Computed values

Calculations on the ordered Zr2CTe0.5Se0.5 (11-20) surface (P-6m2) (d_slab = 5.2 Å) with DFT-r2SCAN yield a workfunction of 3.74 eV.
With DFT-HSE06, we obtain for Hg3Se2Cl2 (I213) a calculated largest energy gap near the Fermi level of 2.906 eV and a calculated energy gap between occupied and unoccupied states of 2.906 eV. When it is measured, the band gap is 3.2 eV.
With DFT-r2SCAN, we obtain for Cl substituting for O (site 3 of 3) in BaI2O6 (C2/c) (1 in 24) a calculated largest energy gap near the Fermi level of 1.484 eV and a calculated energy gap between occupied and unoccupied states of 0.717 eV.
Calculations on the (010) surface of Ta10Nb3 (P-1) (5.4 Å film) with PET-OMat-S (machine-learned potential) yield a surface energy γ of 2.61 J/m2.
With DFT-PBEsol, we obtain for the Ta6Nb (100) surface (C2/m) (d_slab = 10.3 Å) a surface energy γ of 2.83 J/m2.
Calculations on the TiWCu (100) surface (P4/nmm) (d_slab = 6.3 Å) with DFT-HSE06 yield a workfunction of 3.90 eV.
Calculations on ordered Sn1.5Si1.5N4 (Cc) with DFT-r2SCAN (remark: doubtful) yield a m_h* (harmonic average over directions) of 1.471 m0.
Calculations on neutral V(Ta) in alpha-CTa2 (P-3m1) (27-atom supercell) with DFT-r2SCAN yield a density of electronic states g(E) within roughly 0.4 eV on either side of the Fermi level of 0.369 states/eV per atom.
Calculations on the (11-20) surface of KNaHg2Br6 (R-3) (3.6 Å film) with DFT-r2SCAN yield an ionization energy of 6.72 eV.
With DFT-PBEsol, we obtain for the CeRu2P2 (100) surface (I4/mmm) (d_slab = 6.0 Å) (remark: doubtful: the cell's symmetry or starting geometry may have kept it from a lower structure) a density of electronic states g(E) within roughly 0.2 eV on either side of the Fermi level of 1.445 states/eV per atom.
With rVV10, we obtain for Hf substituting for Ta (site 2 of 2) in 4Hb-TaSe2 (P63/mmc) (1 in 12) a density of electronic states g(E) within roughly 0.4 eV on either side of the Fermi level of 0.575 states/eV per atom.
With r2SCAN+rVV10, we obtain for Ba3RuFe2O9 (P-3m1) a density of electronic states g(E) within roughly 0.4 eV on either side of the Fermi level of 0.194 states/eV per atom, a spin polarisation near the Fermi level of 34.41 % and a maximum local spin moment of 3.659 μ_B.
With DFT-PBEsol, we obtain for a neutral Zr vacancy in ZrNbRu2 (Fm-3m) (32-atom cell, from the pure elements) a formation energy E_f of 2.12 eV.
With DFT-PBEsol, we obtain for the Zr3W3N4 (100) surface (C2) (d_slab = 7.8 Å) a surface energy γ of 2.20 J/m2.
With DFT-HSE06, we obtain for Cr3C2 (Cmcm) a calculated band gap of 0.00 eV. As measured, Cr3C2 (Pnma) has a band gap of 0 eV (metallic, no gap).
Calculations on neutral Ru(Hf) in HfRuRhIn (F-43m) (32-atom supercell) with DFT-HSE06 (remark: doubtful: the average over energy may be far from the value at the Fermi level itself, and can even change the other way) yield a density of electronic states g(E) within roughly 0.4 eV on either side of the Fermi level of 0.157 states/eV per atom.